r²SCAN+rVV10 with HSE06 band edges predicts that a CaF2(110) (Fm-3m)/Al2O3(100) (C2/m) junction has a hole barrier from CaF2 into Al2O3 of -2.63 eV and an electron barrier from Al2O3 into CaF2 of 0.223 eV.
r²SCAN+rVV10 predicts that Fd-3m MgCu2(100) on Fm-3m ScAs(100) has a work of separation W_sep of 1.65 J/m², a smallest cross-interface atomic separation of 2.30 Å and a Φ(MgCu2) − Φ(ScAs) of -0.0187 eV.
r2SCAN predicts that TiN on BP(001) has an interface energy E_int of 2.19 J/m².
r²SCAN+rVV10 with HSE06 band edges gives an Ag2ZnSnS4(103) (I-42m)/KBrO3(11-20) (R3m) junction a hole barrier from Ag2ZnSnS4 into KBrO3 of 2.46 eV and an electron barrier from KBrO3 into Ag2ZnSnS4 of -1.00 eV.
r²SCAN+rVV10 with HSE06 band edges gives an AlP(110) (F-43m)/Si3N4(10-10) (P31c) junction a hole barrier from AlP into Si3N4 of 1.30 eV and an electron barrier from Si3N4 into AlP of -2.58 eV.
an estimate of the branch point (r²SCAN+rVV10) gives tetragonal Sr4Cd4SbAs3F4 (P4mm) a charge neutrality level above the VBM of -0.23 eV.
r²SCAN+rVV10 with HSE06 band edges predicts that In(110) (I4/mmm) on a RbI(100) (Fm-3m) substrate, fit 2 (remark: this method failed a lab check: a barrier's change between two metals on one substrate) has an n-type barrier height of 2.05 eV and a p-type barrier height of 2.55 eV.
HSE06 with r²SCAN's spin-orbit shift gives a WSTe/Mo0.5W0.5Te2 van der Waals heterostructure a calculated band gap E_g of Mo0.5W0.5Te2 of 1.29 eV and a calculated band gap E_g of WSTe of 1.65 eV.
r²SCAN+rVV10 gives Pd16S7(110) (I-43m) covered by Cu(110) (Fm-3m) a work of separation W_sep of 3.16 J/m², a smallest cross-interface atomic separation of 2.21 Å and a Φ(Cu) − Φ(Pd16S7) of -0.432 eV.
r²SCAN+rVV10 gives AgGaTe2(101) (I-42d) covered by MgBr2(0001) (P-3m1) a work of separation W_sep of 0.152 J/m², a smallest cross-interface atomic separation of 3.66 Å and an interfacial dipole of -0.116 eV.
HSE06 with r²SCAN's spin-orbit shift predicts that a PtTeSe/WS2 van der Waals heterostructure has a calculated band gap E_g of WS2 of 2.04 eV and a calculated band gap E_g of PtTeSe of 1.13 eV.
HSE06 with spin–orbit coupling predicts that the In0.5625Ga0.4375As/In0.25Al0.75As0.5625Sb0.4375 heterojunction on InP(001) has an electron barrier from In0.5625Ga0.4375As into In0.25Al0.75As0.5625Sb0.4375 of 0.987 eV, a hole barrier from In0.5625Ga0.4375As into In0.25Al0.75As0.5625Sb0.4375 of -0.100 eV, a calculated band gap E_g of In0.5625Ga0.4375As of 0.601 eV and a calculated band gap E_g of In0.25Al0.75As0.5625Sb0.4375 of 1.49 eV.